Calculated properties

CCaNNi in P4/nmm, (100) slab, film thickness 8.6 Å; HSE06 (remark: doubtful: it includes the strain energy of another functional's geometry); γ_surf: 1.36 J m-2
AuPd8Sn2 in C2/m, (110) slab, film thickness 7.8 Å; SOGGA (remark: doubtful: it includes the strain energy of another functional's geometry); γ_surf: 1.75 J m-2
AgInSn in R3m, (11-20) slab, film thickness 6.7 Å; HSE12s (remark: doubtful: it includes the strain energy of another functional's geometry); γ_surf: 0.31 J m-2
Ca5O6Sr in C2/m, (010) slab, film thickness 15.4 Å; HSE06; γ_surf: 1.67 J m-2
BaIn2IrPd in P4/nmm, (100) slab, film thickness 4.7 Å; vdW-DF2 (remark: doubtful: it includes the strain energy of another functional's geometry); γ_surf: 0.50 J m-2
SrMoF6 in Fm-3m, (110) surface, 9.2 Å film; r2SCAN; γ_surf: 0.35 J m-2
Cu2MnNi in I4/mmm, (100) slab, film thickness 5.3 Å; PBEsol; γ_surf: 2.18 J m-2
CuRh3 in R-3m, (11-20) slab, film thickness 5.3 Å; MACE-MPA-0 (machine-learned potential); γ_surf: 2.21 J m-2
WNi3Zn2 in P4/mmm, (110) surface, 7.5 Å film; HSE12s (remark: doubtful: it includes the strain energy of another functional's geometry); γ_surf: 2.13 J m-2
CsCuS in Cmcm, (100) surface, 5.3 Å film; optPBE-vdW (remark: doubtful: it includes the strain energy of another functional's geometry); γ_surf: 0.28 J m-2
YRh2Sn in I4/mmm, (100) surface, 6.7 Å film; MACE-MPA-0 (machine-learned potential) (remark: doubtful); γ_surf: 1.01 J m-2
Al3La3Si2Zn in P-62m, (10-10) slab, film thickness 18.7 Å; LDA (remark: doubtful: it includes the strain energy of another functional's geometry); γ_surf: 1.18 J m-2